Calculated properties

a-InGaZnO$_4$ (low density, 5.53 g/cc), 24 In atoms, defect-free, quenched sample 7 / r²SCAN with semicore states (remark: such values missed their lab check, which had only other elements; a learned potential made the glass) / mean absolute ¹¹⁵In quadrupolar coupling constant C_Q over all sites 239 MHz / mean absolute value of C_Q (e²qQ/h) for ¹¹⁵In in the 15 InO5 polyhedra 255 MHz / mean absolute value of C_Q (e²qQ/h) for ¹¹⁵In in the 8 InO6 polyhedra 194 MHz